r2SCAN+rVV10 predicts that the band of the bend of SiH bonded to Ge and two Si (mixed with the motion of the slab's own bonds; the lower in wavenumber of 2 such; one mode per cell) at the reacting site after the step SiH2* → SiH* + H* (bridging neighbouring atoms of two dimers in one row (Si and Ge)) on (2×1)-reconstructed Si(001) with all other surface sites left bare (simulation cell of 2.4 nm²) (remark: not checked against measurements; the product may have lower forms) has an IR intensity per cell with the field normal to the surface of 0.0 km/mol.

PBEsol predicts that the band of the O-H stretch of weakly hydrogen-bonded OH bonded to Si (the lower in wavenumber of 2 such; 4 modes per cell) on α-cristobalite SiO2(101) with 4.9 single silanols per nm² (1.6 nm² cell) (remark: not checked against measurements; rough, from few k-points) has a per-cell infrared absorption intensity summed over x and y in the surface plane of 2100 km/mol.

PBEsol gives the band of the symmetric N-C stretch of CH2 bonded to C and N (mixed with the N-Si stretch of SiH2 bonded to N and O; rock of CH3 bonded to C; the lower in wavenumber of 2 such; one mode per cell) at the reacting site before the step O-H* + O-SiH2(NEt2)* → (O)2SiH2* + HNEt2 (earlier: SiH2(NEt2)2 binds at O-H and loses NEt2 as HNEt2) on amorphous InGaZnO4 with 6.9 OH per nm² (1.2 nm² cell) (remark: not checked against measurements; one small patch, and a learned potential made the glass) an IR intensity per cell with the field normal to the surface of 0.0 km/mol.

r2SCAN+rVV10 predicts that the band of the bend of OH bonded to two Zr (the 2nd highest in wavenumber of 4 such; 4 modes per cell) on ZrO2(001) (monoclinic, hydroxylated, 7.5 bridging OH/nm²) (simulation cell of 1.1 nm²) (remark: not checked against measurements) has an IR intensity per cell with the field normal to the surface of 79 km/mol.

PBEsol gives the band of the symmetric Mo-C stretch of C bonded to three Mo and O (one mode per cell) at the reacting site after the step W(CO)6 → W(CO)5* + CO* on clean Mo(110) surface (simulation cell of 1.1 nm²) (remark: not checked against measurements; the product may have lower forms) an IR intensity per cell with the field normal to the surface of 0.0 km/mol.

PBEsol predicts that the band of the antisymmetric Si-N stretch of N bonded to Hf and two Si (one mode per cell) at the reacting site before the step N-HfCl3* + N2H4 → N-HfCl2(NHNH2)* + HCl (earlier: HfCl4 binds at N-H and loses Cl as HCl) on β-Si3N4(0001) with 6.0 NH2 and 6.0 NH per nm² (1.5 nm² cell) (remark: not checked against measurements; rough, from few k-points) has a per-cell infrared absorption intensity summed over x and y in the surface plane of 710 km/mol.

PBEsol gives the band of the torsion of CH3 bonded to Si (the lower in wavenumber of 2 such; one mode per cell) at the reacting site after the step SiMe3Cl → SiMe3* + Cl* on Al2O3(0001) (α phase, bare surface) (simulation cell of 1.4 nm²) (remark: not checked against measurements; other bonds also changed, which the equation doesn't show; the product may have lower forms; rough, from few k-points) a per-cell infrared absorption intensity summed over x and y in the surface plane of 11 km/mol.

rev-vdW-DF2 predicts that the band of the Ir-F stretch of F bonded to Ir (one mode per cell) at the reacting site before the step F* + SiF3* → SiF4 (earlier: SiF4 dissociates at its bond to F) on bare Ir(111) (1.0 nm² cell) (remark: not checked against measurements) has an IR intensity per cell with the field normal to the surface of 15 km/mol.

PBEsol predicts that the band of the antisymmetric Ga-N stretch of N bonded to three Ga and Mo (the 3rd highest in wavenumber of 3 such; one mode per cell) at the reacting site after the step MoO2Cl2 → MoO2Cl* + Cl* on bare GaN(10-10) (1.0 nm² cell) (remark: not checked against measurements; the product may have lower forms; rough, from few k-points) has a per-cell infrared absorption intensity summed over x and y in the surface plane of 540 km/mol.

r2SCAN+rVV10 predicts that the band of the umbrella of CH3 bonded to C (mixed with the scissor of CH2 bonded to C and two Ru; 2 modes per cell) at the reacting site after the step ZnEt2 → ZnEt* + Et* on Ru(0001) with 0.25 ML of O in hcp hollows, (2×2) (simulation cell of 1.0 nm²) (remark: not checked against measurements; the product may have lower forms) has an IR intensity per cell with the field normal to the surface of 2.8 km/mol.

rev-vdW-DF2 gives the band of the antisymmetric Hf-O stretch of O bonded to two Hf (mixed with the antisymmetric Hf-O stretch of OH bonded to two Hf; one mode per cell) at the reacting site after the step O-H* + O-HfCl3* → (O)2HfCl2* + HCl (earlier: HfCl4 binds at O-H and loses Cl as HCl) on amorphous HfO2 surface model (OH coverage = 6.7 nm⁻²) (simulation cell of 1.2 nm²) (remark: not checked against measurements; one small patch, and a learned potential made the glass; the product may have lower forms) an IR intensity per cell with the field normal to the surface of 2.8 km/mol.